Computed values

Compound  Case  Method  Remark  Result
hydroxylated monoclinic HfO2(-111), with 2.3 terminal OH and 2.3 bridging OH per nm²  reaction C4H9S* + H* → BuSH at a full inhibitor layer of butanethiol (bound by BuSH + OH* → C4H9S* + H2O; 3.8 per nm²), 1.31 nm² cell  HSE06-D3(BJ)//r2SCAN+rVV10  r2SCAN+rVV10 missed its lab check on layers' densities and losses  energy change of reaction, with the products still adsorbed 0.73 eV; E_rxn, separated final state 2.13 eV; energy cost of desorbing the volatile by-product 1.40 eV
amorphous Si3N4 with 4.3 NH2 and 4.3 NH per nm², carrying the product of Ru(PhEt)(Et-chd) → Ru(PhEt)* + Et-chd  reaction Ru(PhEt)* + H2 → RuH(PhEt·H)*, lateral cell area 1.16 nm², under 10 Pa of gas  transition-state theory on r2SCAN+rVV10  not checked against measurements; a lower path may exist; a spin crossing wasn't calculated; includes a rearrangement of the surface; its edge-sharing tetrahedra may be unusually reactive; one patch of a glass that a learned potential made; the precursor's own reaction is doubtful; the reference surface relaxed to a lower form; the slab has a lower form; the surface rearranged as it relaxed  log10(ν / s⁻¹) of the reaction out of the adsorbed state at 250 °C 12.0; log10 of the first-order rate constant for reaction of the adsorbed species, in s⁻¹, at 250 °C 7.9
clean TiN(100)  reaction C8H17S* + H2 → OctSH + H* at a full inhibitor layer of 1-octanethiol (bound by OctSH → C8H17S* + ½ H2; 5.6 per nm²), lateral cell area 1.78 nm², under 10 Pa of gas  transition-state theory on rev-vdW-DF2//r2SCAN+rVV10  r2SCAN+rVV10 missed its lab check on layers' densities and losses; a higher saddle may lie on the way  log10 of the net turnover frequency in s⁻¹ at 150 °C, neglecting competing reactions -16.1; log10 of the net turnover frequency in s⁻¹ at 250 °C, neglecting competing reactions -10.9; log10 of the net turnover frequency in s⁻¹ at 350 °C, neglecting competing reactions -7.5; log10 of the net turnover frequency in s⁻¹ at 450 °C, neglecting competing reactions -5.3
a-SiO₂ (4.1 OH/nm²)  bis(N,N'-diisopropylacetamidinato)manganese adsorbed on a full inhibitor layer of (dimethylamino)trimethylsilane (bound by SiMe3(NMe2) + H* → SiC3H9* + C2H7N; 2.8 per nm²), 1.45 nm² supercell  rev-vdW-DF2//r2SCAN+rVV10  not checked against measurements; one patch of a glass that a learned potential made; the slab has a lower form  non-dissociative adsorption energy (negative if bound) -0.76 eV